{"formula": "gas-phase dissociative ionization e⁻ + SiH3(NEt2) → SiH2(NEt2) + H⁺ + 2 e⁻", "xc": "r2SCAN-D4//ωB97X-D3(BJ)", "remark": "not checked against measurements", "0 K thermochemical limit for the reaction [eV]": 17.16}
{"formula": "amorphous Ga-Zn-O with Ga:Zn = 1:2", "case": "O atom (neighbours Ga at 1.86 Å (which has 4 O), Zn at 1.96 Å (4 O), Zn at 1.97 Å (4 O), Zn at 2.49 Å (5 O); 2.42 Å from the defect) at an O vacancy (charge +1; the missing O was bonded to 2 Ga and 1 Zn; nearest metals Zn at 1.8 Å, Ga at 1.9 Å, Ga at 2.3 Å, Zn at 2.8 Å and Ga at 3.4 Å)", "xc": "HSE06 on r2SCAN geometries", "remark": "not checked against measurements; a learned potential made the glass; it may ionize in a larger cell; this form is never the stable one in HSE06", "¹⁷O isotropic hyperfine coupling constant [MHz]": -103, "¹⁷O hyperfine principal value (smallest in magnitude) [MHz]": -86.0, "principal value of A(¹⁷O) with the second-largest magnitude [MHz]": -86.0, "largest-magnitude ¹⁷O A-tensor principal component [MHz]": -138}
{"formula": "perovskite-type CaTiO₃", "case": "biaxially strained (110) film, ε = 0%, space group P-1", "xc": "r2SCAN+rVV10", "remark": "not checked against measurements", "strain energy E_strain relative to the zero-stress cell [meV per formula unit]": 2.5, "⟨σ∥⟩ (tension positive) [GPa]": -0.1}
{"formula": "N vacancy near the interface of Si₃N₄ deposited on the polar faces of GaN", "case": "4.0 Å into amorphous Si₃N₄ from interface 2 (N face, (000-1), of GaN), site bonded to 3 Si", "xc": "hybrid DFT (HSE06)", "remark": "one site in one model; this method missed its lab check", "isotropic hyperfine coupling constant A_iso of the 29Si nucleus with the most spin density, charge state 0 [MHz]": -567.5}
{"formula": "Chevrel phase InMo₆Se₈", "case": "r2SCAN lattice parameters and atomic positions", "xc": "PBEsol + Boltzmann transport with a constant mean free path", "remark": "not checked against measurements", "three-axis-averaged transverse orbital Δρ/ρ(0) at Bℓ = 100 T nm (ℓ the mean free path) [%]": 2.2, "three-axis-averaged transverse orbital Δρ/ρ(0) at Bℓ = 1000 T nm (ℓ the mean free path) [%]": 59, "orbital LMR at B × MFP = 100 T nm (mean of three axes) [%]": 1.4, "orbital LMR at B × MFP = 1000 T nm (mean of three axes) [%]": 36}
{"formula": "Cl_O defect in a-In-Zn-O (In/Zn = 2/1)", "case": "fourfold oxygen site, In–O bonds of 2.10, 2.18, 2.26 and 2.26 Å before substitution, εF at the CBM, ½Cl₂ and ½O₂ as references", "xc": "HISS", "remark": "a learned potential made the glass; not checked against measurements; one site in one model", "energy required to form the defect in charge state +1 [eV]": 1.27}
{"formula": "single gas-phase pair of neutral P and Sc atoms", "case": "screened-to-unscreened ratio of the internuclear potential, for the lowest state found", "xc": "scalar-relativistic r2SCAN", "remark": "not checked against measurements", "screening function Φ(R = 1.6 Å)": 0.00116, "screening function Φ(R = 1.8 Å)": -0.000431, "screening function Φ(R = 2 Å)": -0.00125}
{"formula": "Si(110) surface with all other sites capped by H", "case": "band of the Si-H stretch of SiH bonded to three Si (2 modes per cell) at the reacting site before the step Si2H6(g) → SiH3* + SiH3* (at two bonded surface atoms (bare Ge and bare Ge)), cell area 1.3 nm²", "xc": "rev-vdW-DF2", "remark": "not checked against measurements", "infrared intensity per cell for polarization perpendicular to the surface [km/mol]": 21}